(100) monoclinic SrGeV$_2$O$_8$ surface in C2/m, #12, 4.2 Å thick layer by HSE06 => valence band maximum below the vacuum level 7.46 eV
(11$\bar{2}$0) trigonal ScInN$_2$ surface in P3m1, #156, 3.6 Å thick layer by HISS => valence band maximum below the vacuum level 5.47 eV